DFT results

Calculations on C17H10BrNO4 in P2_1, no. 4 with r²SCAN+rVV10 yield a ⟨V_Bader⟩(C) of 9.9 Å3, a ⟨V_Bader⟩(H) of 6.2 Å3, a ⟨V_Bader⟩(O) of 17.7 Å3, a ⟨V_Bader⟩(N) of 6.6 Å3 and a ⟨V_Bader⟩(Br) of 38.6 Å3.